{"formula": "gas-phase reaction BCl2(NHEt) → BCl2 + NHEt", "xc": "a collision-limit estimate on CCSD(T)//PBE0-D3(BJ)", "remark": "not checked against measurements", "log10 of the upper-bound first-order rate constant (s⁻¹) in the high-pressure limit at 200 °C": -40.8, "log10 of the upper-bound first-order rate constant (s⁻¹) in the high-pressure limit at 300 °C": -30.3, "log10 of the upper-bound first-order rate constant (s⁻¹) in the high-pressure limit at 400 °C": -22.9}
{"formula": "gas-phase reaction AlCl2(NEtMe) → AlCl2 + NEtMe", "xc": "a collision-limit estimate on ωB97M-V//PBE0-D3(BJ)", "remark": "not checked against measurements", "log10 of the upper-bound first-order rate constant (s⁻¹) in the high-pressure limit at 200 °C": -23.6, "log10 of the upper-bound first-order rate constant (s⁻¹) in the high-pressure limit at 300 °C": -16.1, "log10 of the upper-bound first-order rate constant (s⁻¹) in the high-pressure limit at 400 °C": -10.8}
{"formula": "gas-phase reaction WBr2 → WBr + Br", "xc": "a collision-limit estimate on ωB97M-V//PBE0-D3(BJ)", "remark": "not checked against measurements; a ground state's spin is unsure", "log10 of the upper-bound first-order rate constant (s⁻¹) in the high-pressure limit at 200 °C": -25.0, "log10 of the upper-bound first-order rate constant (s⁻¹) in the high-pressure limit at 300 °C": -17.9, "log10 of the upper-bound first-order rate constant (s⁻¹) in the high-pressure limit at 400 °C": -12.9}
{"formula": "gas-phase reaction Ir(MeCp)(CO)2 → Ir(MeCp)(CO) + CO", "xc": "a collision-limit estimate on r2SCAN-D4//PBE0-D3(BJ)", "remark": "not checked against measurements; a ground state's spin is unsure", "log10 of the upper-bound first-order rate constant (s⁻¹) in the high-pressure limit at 200 °C": -14.1, "log10 of the upper-bound first-order rate constant (s⁻¹) in the high-pressure limit at 300 °C": -8.4, "log10 of the upper-bound first-order rate constant (s⁻¹) in the high-pressure limit at 400 °C": -4.4}
{"formula": "the gas-phase reaction WCl3(OH)3 → WCl3(OH)2 + OH", "xc": "a collision-limit estimate on ωB97M(2)//PBE0-D3(BJ)", "remark": "not checked against measurements", "log10 of the upper-bound first-order rate constant (s⁻¹) in the high-pressure limit at 200 °C": -14.3, "log10 of the upper-bound first-order rate constant (s⁻¹) in the high-pressure limit at 300 °C": -8.6, "log10 of the upper-bound first-order rate constant (s⁻¹) in the high-pressure limit at 400 °C": -4.6}
{"formula": "gas-phase reaction [AlCl2Br]2 → 2 AlCl2Br", "xc": "a collision-limit estimate on ωB97M-V//PBE0-D3(BJ)", "remark": "not checked against measurements", "log10 of the upper-bound first-order rate constant (s⁻¹) in the high-pressure limit at 200 °C": 5.2, "log10 of the upper-bound first-order rate constant (s⁻¹) in the high-pressure limit at 300 °C": 7.7, "log10 of the upper-bound first-order rate constant (s⁻¹) in the high-pressure limit at 400 °C": 9.4}
{"formula": "gas-phase reaction GaMe(NMe2)2 → GaMe(NMe2) + NMe2", "xc": "a collision-limit estimate on ωB97M-V//PBE0-D3(BJ)", "remark": "not checked against measurements", "log10 of the upper-bound first-order rate constant (s⁻¹) in the high-pressure limit at 200 °C": -14.9, "log10 of the upper-bound first-order rate constant (s⁻¹) in the high-pressure limit at 300 °C": -8.9, "log10 of the upper-bound first-order rate constant (s⁻¹) in the high-pressure limit at 400 °C": -4.7}
{"formula": "the gas-phase reaction InMe2(Me-amd) → InMe(Me-amd) + Me", "case": "Me-amd: N,N'-dimethylacetamidinato", "xc": "a collision-limit estimate on CCSD(T)//PBE0-D3(BJ)", "remark": "not checked against measurements", "log10 of the upper-bound first-order rate constant (s⁻¹) in the high-pressure limit at 200 °C": -11.7, "log10 of the upper-bound first-order rate constant (s⁻¹) in the high-pressure limit at 300 °C": -6.4, "log10 of the upper-bound first-order rate constant (s⁻¹) in the high-pressure limit at 400 °C": -2.7}